First-principles data

CMoTa [P4/nmm] / r²SCAN / formation energy: -0.48 eV per atom
LiGaTe2 [Pna21] / r2SCANh / calculated band gap: 2.51 eV [expt.: LiGaTe2 (chalcopyrite, I-42d): band gap 2.31 eV]
HfS₃Sr₂ [P6₃/mmc] / r2SCAN+rVV10 / volume: 22.4 Å³ per atom
ErYO2(SeO4) [P21/c] / r2SCAN+rVV10 (remark: 4f levels left out) / calculated least direct gap: 3.92 eV
Ca₂MoN₄V [P6₃/mmc], double counting: fixed, bands: r2scan, kelvin: 600 / r2SCAN+DMFT at 600 K with a fixed double counting, paramagnetic / paramagnet's gap by DMFT: 0.0 eV / mass enhancement by DMFT: 1.50 / electronic heat capacity coefficient γ by DMFT, per formula unit: 13.8 mJ/(mol K²) / paramagnet's largest lasting local moment along one axis by DMFT: 0.49 μB / largest instantaneous local moment along one axis by DMFT: 1.69 μB
Cd₂Fe₂S₁₀Zn₅ [P4̄] / r2SCAN+rVV10 / formation energy: -0.78 eV per atom
AgCsFNO₃ [P6̄m2] / r²SCAN / volume: 17.7 Å³ per atom
W4MnSi2 [Immm] / r²SCAN / density: 13.28 g/cm³ / energy above competing phases: 161 meV/atom / cohesive energy: 6.37 eV/atom / states at Fermi level: 0.35 per eV per atom
MgO₃Si [Pnma] / HSE06 / calculated band gap: 6.53 eV [expt.: MgO3Si (enstatite, Pbca): band gap 8.8 eV (300 K, normal-incidence specular reflectance)]
F₆Fe₂Rb [Pnma] / r2SCAN+U / density: 3.90 g/cm³ / energy above competing phases: -10 meV/atom
FRhS [P2/m] / r²SCAN / net magnetic moment: 0.00 μB per atom
BeGeLi₂O₄ [C222₁] / r2SCAN+rVV10 / net magnetic moment: 0.00 μB per atom
IMg₂Sb [I4̄2d], (211) facet / r2SCAN+rVV10 / surface energy: 0.47 J/m²
CLiMn [Pbcm], (100) facet / r²SCAN / surface energy: 0.88 J/m²
Fe₃ScSiTi [P6₃mc], (213̄0) facet / r²SCAN / work function: 3.80 eV
NScZn [Pmma] / r²SCAN / volume: 12.3 Å³ per atom